DFT results

| Crystal | System | Functional | Remark | Result |
|---|---|---|---|---|
| Ir(111) (clean surface) | I atom (bonded to Ti, and to Ir of the surface) of intact adsorbed TiI4, areal coverage of 0.98 per square nanometer | RPBE ΔSCF on r2SCAN+rVV10 geometries | its lab check passed, but had no case like this; partly dissociated, with a bond stretched by over 18%; at best metastable, as a reacted form is lower | core-level I 3d5/2 binding energy (from the Fermi level, calibrated to one measured line) 619.51 eV |
| bare wurtzite ZnO(10-10) | I atom (in H2ISi; bonded to Si, and to Zn of the surface) of reacted SiH2I2 (split into H2ISi (on O and Zn) and I (on Zn)), coverage 0.75 per nm² | PBEsol ΔSCF on r2SCAN+rVV10 geometries | its lab check passed, but had no case like this; other products may be lower | core-level I 3d5/2 binding energy (from the vacuum level of the adsorbate-free surface, calibrated to one measured line) 625.77 eV |